DFT results

transition state in the aqueous oxidation of the Si-Sb bond of SiH2(OH)-SbH2 (a cluster model of antimony-doped silicon) by peracetic acid with HF, 3 further explicit waters, etchant at 1 mol/L, its parts already together, one-step oxidation; at this point: Si-O forms, Sb-O forms, Si-Sb breaks, O-O breaks and 5 H transfers | ωB97M-V/SMD//B3LYP-D4 | WBI(Si–Sb_leaving): 0.93 | IAO charge on the central Si atom: 0.88 e | net atomic charge of the leaving Sb from IAO population analysis: 0.14 e | Si-O Wiberg bond order (forming bond): 0.26